{"compound": "reaction 2 MoOF4(g) + 3/2 SiH4(g) → Mo(s) + MoO2F2(g) + 3/2 SiF4(g) + 3 H2(g)", "method": "optB88-vdW//rev-vdW-DF2", "remark": "this method missed its lab check, putting depositions too far uphill", "ΔE_elec of reaction [eV]": -5.52, "reaction free energy at 200 °C with each gas at 1 bar [eV]": -6.55, "reaction free energy at 300 °C with each gas at 1 bar [eV]": -6.75, "reaction free energy at 400 °C with each gas at 1 bar [eV]": -6.96}
{"compound": "Rh deposition reaction RhCl(CO)2(g) + 1/6 Al(CH3)3(g) → Rh(s) + 1/6 AlCl3(g) + 1/2 CH3Cl(g) + 2 CO(g)", "method": "RPBE//rev-vdW-DF2", "remark": "this method missed its lab check, putting depositions too far uphill", "ΔE_elec of reaction [eV]": 0.43, "reaction free energy at 200 °C with each gas at 1 bar [eV]": -0.46, "reaction free energy at 300 °C with each gas at 1 bar [eV]": -0.63, "reaction free energy at 400 °C with each gas at 1 bar [eV]": -0.79}
{"compound": "the reaction 3/2 TiSi2(s) + Si2Cl6(g) → 5 Si(s) + 3/2 TiCl4(g)", "method": "r2SCAN+rVV10//rev-vdW-DF2", "remark": "this method missed its lab check, putting depositions too far uphill", "ΔE_elec of reaction [eV]": -0.49, "reaction free energy at 200 °C with each gas at 1 bar [eV]": -0.87, "reaction free energy at 300 °C with each gas at 1 bar [eV]": -0.95, "reaction free energy at 400 °C with each gas at 1 bar [eV]": -1.02}
{"compound": "reaction 3 Mo(CO)6(g) + 1/3 Si3H8(g) → Mo3Si(s) + 18 CO(g) + 4/3 H2(g)", "method": "RPBE//rev-vdW-DF2", "remark": "this method missed its lab check, putting depositions too far uphill", "ΔE_elec of reaction [eV]": 12.33, "reaction free energy at 200 °C with each gas at 1 bar [eV]": 0.59, "reaction free energy at 300 °C with each gas at 1 bar [eV]": -1.64, "reaction free energy at 400 °C with each gas at 1 bar [eV]": -3.83}
{"compound": "the reaction Ru(cymene)(tmm)(g) + 14 HCOOH(g) → Ru(s) + 28 CO(g) + 24 H2(g)", "system": "cymene: p-cymene, tmm: trimethylenemethane", "method": "r2SCAN+rVV10//rev-vdW-DF2", "remark": "this method missed its lab check, putting depositions too far uphill", "ΔE_elec of reaction [eV]": 38.35, "reaction free energy at 200 °C with each gas at 1 bar [eV]": 7.68, "reaction free energy at 300 °C with each gas at 1 bar [eV]": 2.58, "reaction free energy at 400 °C with each gas at 1 bar [eV]": -2.56}
{"compound": "reaction 4/3 Al(N(CH3)2)3(g) + 1/2 [RhCl(CO)2]2(g) → RhAl(s) + 1/3 AlCl3(g) + 4 CH3NCH2(g) + 2 CO(g) + 2 H2(g)", "method": "rev-vdW-DF2", "remark": "this method missed its lab check, putting depositions too far uphill", "ΔE_elec of reaction [eV]": 4.25, "reaction free energy at 200 °C with each gas at 1 bar [eV]": -1.14, "reaction free energy at 300 °C with each gas at 1 bar [eV]": -2.09, "reaction free energy at 400 °C with each gas at 1 bar [eV]": -3.04}
{"compound": "reaction Ni(EtCp)2(g) + 2 SiH3N(CH3)2(g) → NiSi2(s) + 2 cyclo[C(CCH2)CHCHCHCH](g) + 2 CH3NCH2(g) + 7 H2(g)", "method": "rev-vdW-DF2", "remark": "this method missed its lab check, putting depositions too far uphill", "ΔE_elec of reaction [eV]": 6.78, "reaction free energy at 200 °C with each gas at 1 bar [eV]": 0.61, "reaction free energy at 300 °C with each gas at 1 bar [eV]": -0.41, "reaction free energy at 400 °C with each gas at 1 bar [eV]": -1.45}
{"compound": "reaction Ir(Me-amd)(CO)2(g) + 1/2 O3(g) → Ir(s) + CH3NC(CH3)NCH2(g) + 2 CO(g) + 1/2 O2(g) + 1/2 H2O(g)", "system": "Me-amd: N,N'-dimethylacetamidinate", "method": "r2SCAN+rVV10//rev-vdW-DF2", "remark": "this method missed its lab check, putting depositions too far uphill", "ΔE_elec of reaction [eV]": 0.58, "reaction free energy at 200 °C with each gas at 1 bar [eV]": -1.30, "reaction free energy at 300 °C with each gas at 1 bar [eV]": -1.65, "reaction free energy at 400 °C with each gas at 1 bar [eV]": -2.00}